Calculations on an In atom (bonded to 5 O at 2.05 to 2.28 Å) in a-In-Ga-O (cation ratio In:Ga = 1:1) (melt-quench model no. 8, without defects) with HSE06 on r²SCAN geometries (remark: such values missed their lab check, which had only other elements; a learned potential made the glass) yield a ¹¹⁵In NMR quadrupolar coupling parameter C_Q of 333 MHz.
With DFT-r2SCAN, we obtain for an In atom (bonded to 5 O; 3.46 Å from the defect) at interstitial H (charge -1; as H on metal; nearest metals In at 1.8 Å, In at 2.3 Å, In at 2.7 Å, In at 3.0 Å and Ga at 3.2 Å) in amorphous 3:1:1 indium-gallium-zinc oxide (remark: such values missed their lab check, which had only other elements; a learned potential made the glass; usually not the lowest form at this charge) a ¹¹⁵In NMR quadrupolar coupling parameter C_Q of -335 MHz and an asymmetry η_Q of the quadrupole coupling tensor of 0.12.
Calculations on an In atom (bonded to 6 O; 3.28 Å from the defect) at an O vacancy holding two H (charge +2; as one H on metal and a hydroxyl; the missing O was bonded to 3 Ga; nearest metals Ga at 2.0 Å, Ga at 2.1 Å, Ga at 2.3 Å, Ga at 2.8 Å and Ga at 3.1 Å) in a-In-Ga-O (cation ratio In:Ga = 1:2) with DFT-r2SCAN (remark: such values missed their lab check, which had only other elements; a learned potential made the glass) yield a ¹¹⁵In NMR quadrupolar coupling parameter C_Q of 257 MHz and an asymmetry η_Q of the quadrupole coupling tensor of 0.70.
With DFT-r2SCAN, we obtain for an In atom (bonded to 5 O at 2.04 to 2.22 Å) in amorphous 2:1:2 indium-gallium-zinc oxide (melt-quench model no. 5, without defects) (remark: such values missed their lab check, which had only other elements; a learned potential made the glass) a ¹¹⁵In NMR quadrupolar coupling parameter C_Q of 110 MHz and an asymmetry η_Q of the quadrupole coupling tensor of 0.29.
With LAK on r²SCAN geometries, we obtain for an In atom (bonded to 6 O; to 5 O without the defect; 3.57 Å from the defect) at an O vacancy (charge 0; the missing O was bonded to 1 In and 2 Ga; nearest metals Ga at 1.6 Å, In at 1.9 Å, Ga at 2.4 Å, Zn at 2.8 Å and In at 3.6 Å) in amorphous 1:2:1 indium-gallium-zinc oxide (remark: such values missed their lab check, which had only other elements; a learned potential made the glass) a ¹¹⁵In NMR quadrupolar coupling parameter C_Q of 339 MHz.
Calculations on an In atom (bonded to 5 O; to 6 O without the defect; 3.17 Å from the defect) at interstitial H (charge -1; as H on metal; nearest metals Ga at 1.7 Å, Zn at 2.2 Å, In at 2.2 Å, Zn at 2.8 Å and In at 3.1 Å) in amorphous In-Ga-Zn oxide (In:Ga:Zn = 1:1:2) with LAK on r²SCAN geometries (remark: such values missed their lab check, which had only other elements; a learned potential made the glass; usually not the lowest form at this charge) yield a ¹¹⁵In NMR quadrupolar coupling parameter C_Q of -309 MHz.
With DFT-r2SCAN, we obtain for an In atom (bonded to 5 O; 3.83 Å from the defect) at an O vacancy (charge +2; the missing O was bonded to 4 In; nearest metals In at 2.1 Å, In at 2.4 Å, In at 2.6 Å, In at 3.1 Å and In at 3.1 Å) in a-In-Zn-O (cation ratio In:Zn = 5:1) (remark: such values missed their lab check, which had only other elements; a learned potential made the glass; the sign means little, as η is near 1) a ¹¹⁵In NMR quadrupolar coupling parameter C_Q of -203 MHz and an asymmetry η_Q of the quadrupole coupling tensor of 0.93.
With HSE06 on r²SCAN geometries, we obtain for an In atom (bonded to 5 O at 2.09 to 2.26 Å) in a-In-Zn-O (cation ratio In:Zn = 1:2) (melt-quench model no. 7, without defects) (remark: such values missed their lab check, which had only other elements; a learned potential made the glass) a ¹¹⁵In NMR quadrupolar coupling parameter C_Q of -100 MHz.
With DFT-r2SCAN, we obtain for an In atom (bonded to 5 O at 2.04 to 2.23 Å) in a-In-Ga-O (cation ratio In:Ga = 1:5) (melt-quench model no. 5, without defects) (remark: such values missed their lab check, which had only other elements; a learned potential made the glass) a ¹¹⁵In NMR quadrupolar coupling parameter C_Q of 316 MHz and an asymmetry η_Q of the quadrupole coupling tensor of 0.78.
Calculations on an In atom (bonded to 6 O; 2.64 Å from the defect) at interstitial H (charge +1; as a hydroxyl; nearest metals In at 2.5 Å, In at 2.6 Å, In at 2.7 Å, In at 2.8 Å and In at 3.0 Å) in In2O3 (amorphous) with LAK on r²SCAN geometries (remark: such values missed their lab check, which had only other elements; a learned potential made the glass) yield a ¹¹⁵In NMR quadrupolar coupling parameter C_Q of -153 MHz.
With HSE06 on r²SCAN geometries, we obtain for an In atom (bonded to 6 O; to 5 O without the defect; 2.67 Å from the defect) at interstitial H (charge +1; as a hydroxyl; nearest metals Zn at 2.4 Å, In at 2.5 Å, Zn at 2.7 Å, In at 2.7 Å and Ga at 3.0 Å) in amorphous In-Ga-Zn oxide (In:Ga:Zn = 2:1:3) (remark: such values missed their lab check, which had only other elements; a learned potential made the glass; includes a lasting rearrangement of the glass) a ¹¹⁵In NMR quadrupolar coupling parameter C_Q of -279 MHz.
With DFT-r2SCAN, we obtain for an In atom (bonded to 5 O; 3.94 Å from the defect) at an O vacancy with one H 2.4 Å away (charge -1; as H on metal; the missing O was bonded to 1 Ga and 2 Zn; the metals nearest to the vacant site are Zn at 1.5 Å, Ga at 1.6 Å, Zn at 1.6 Å, Zn at 3.5 Å and Ga at 3.6 Å) in a-InGaZnO4 (low density, 5.24 g/cc) (remark: such values missed their lab check, which had only other elements; a learned potential made the glass; metals trap two of the electrons, and in HSE06 such forms are almost never as stable as charge +1) a ¹¹⁵In NMR quadrupolar coupling parameter C_Q of -208 MHz and an asymmetry η_Q of the quadrupole coupling tensor of 0.77.